CdSe [P63mc], Hg on Cd's site at the I2 stacking fault on (0001), charge 0 by r2SCAN (VASP) => Bader charge of Hg (on the site nearest the fault plane) 0.4 e, shortest Hg-Se distance (on the site nearest the fault plane) 2.680 Å, displacement of Hg off its site (on the site nearest the fault plane) 0.01 Å, Bader charge of Hg (far from the fault) 0.4 e, shortest Hg-Se distance (far from the fault) 2.677 Å, displacement of Hg off its site (far from the fault) 0.02 Å